DFT results

When the initial uptake of bis(cyclopentadienyl)dihydridomolybdenum with no inhibitor on clean C54 TiSi₂(001) versus amorphous SiO₂ with 4.1 OH groups per nm² (P_prec = 10 Pa) is calculated with transition-state theory on optB88-vdW//r²SCAN+rVV10 (no better than guessing on published processes) (remark: r2SCAN+rVV10 missed its lab check on sticking probabilities; first steps on ideal surfaces, not a film's selectivity; one patch of a glass that a learned potential made; the slab has a lower form; this approach missed its lab check on selectivity; uptake on SiO2 may be too high; uptake on TiSi2(001) may be too high), the log10 of the uptake rate ratio, TiSi₂(001) versus SiO₂, 350 °C is 3.4.